Simulation summary

Formula	Space group	Functional	Remark	Formation energy per atom [eV per atom]
Pt5Ag	P4/mmm	PET-MAD-S 1.6 (machine-learned potential)	-	0.00
LaAg4	Cmcm	DFT-r2SCAN	-	-0.14
Ti5MnPt6	Immm	BEEF-vdW	doubtful: it includes the strain energy of another functional's geometry	-0.79
SrPt4Ga2	P42/mnm	r2SCAN-L	doubtful: it includes the strain energy of another functional's geometry	-0.76